DFT results

the study of a defect in DD-RSH-CAM (with r²SCAN's lattice and size correction) gives a H interstitial in Na₃B₅O₈S [P2₁/c] a donor ionisation energy EC − ED calculated with DD-RSH-CAM of 3.48 eV, an acceptor charge transition level (CTL) of the defect above EV in DD-RSH-CAM of 3.55 eV, a DD-RSH-CAM depth of the defect's deepest level from the nearer band edge of 3.48 eV and a DD-RSH-CAM formation energy of H_i⁺ at the VBM referenced to H₂ gas of -1.89 eV.
DFT (r2SCAN) gives the Cu₃NaSb₂ (011̄3) surface [P3̄m1] a work function Φ of 4.22 eV.
HSEsol predicts that HgSrS₂ [R3̄m] has an enthalpy of formation of -1.26 eV/atom.
a fit to the RPA's screening (on r²SCAN's bands) predicts that Zn2GeSiN4 [P21] has an inverse screening length of 1.43 Å⁻¹.
DFT (r2SCAN) gives Zr₅Sb₃O [P6₃/mcm] a magnetic moment per atom of 0.00 μ_B/atom.
DFT (r2SCAN) predicts that Cu₇Li [Fm3̄m] has a V/N of 11.5 Å³ per atom.
DFT (r2SCAN) predicts that the (010) surface of Ti3Sn2O10 [Cmm2] has a specific surface energy of 0.80 J/m2.
DFT (r2SCAN) gives ZnPt₅P [P4/mmm] an enthalpy of formation of -0.47 eV/atom.
band alignment (HSE06, as a correction to r²SCAN+rVV10) gives the ZnCu₂SiSeS₃ (001) surface [Cm] a height of the HSE06 conduction band edge above the water reduction level at pH 7 of 1.07 eV, a VBM offset below the O₂/H₂O redox level at pH 7 (HSE06) of 0.02 eV and a HSE06 limiting driving force for water splitting at pH 7 on the most stable surface of 0.02 eV.
r²SCAN+rVV10 predicts that the beta-zinc pyrovanadate (111) surface has a specific surface energy of 0.84 J/m2.
DFT (r2SCAN) predicts that ZrBi₃Ge₆O₁₈ [P3] has a ρ of 5.86 g/cm³, a signed distance to the hull of all other phases (positive above) of 137 meV atom⁻¹ and a cohesive energy per atom of 4.88 eV/atom.
r²SCAN+rVV10 gives BiSbSi2Te6 [R3] an enthalpy of formation of -0.18 eV/atom.
hybrid DFT (HSE06) gives LiBiSi2O6 [C2/c] a computed min. direct gap of 5.10 eV and a bandgap calculated with spin–orbit coupling (SOC) of 4.64 eV.
r²SCAN+U predicts that FeZnGe₂O₆ [C2/c] has a bulk modulus K of 112 GPa.
DFT (r2SCAN) gives In₅Co₁₃Sc₃₆ [C2/m] a ρ of 4.53 g/cm³, a signed distance to the hull of all other phases (positive above) of 14 meV atom⁻¹, a cohesive energy per atom of 4.31 eV/atom and a density of states at the Fermi energy of 0.72 per eV per atom.
DFT (r2SCAN) gives the Pd₈Se (301) surface [I4/mmm] a work function Φ of 5.00 eV.